Calculated properties

Formula & Space group & System & Theory & Energy difference ΔE with respect to the unstrained lattice [meV/atom] & Mean biaxial stress (tension positive) [GPa] \\
\hline
tetragonal Co3 Fe2 Pt3 & P$\bar{4}$m2 & -0.8% biaxial strain in the (001) plane & EAM (force field) & 0.683 & -1.133 \\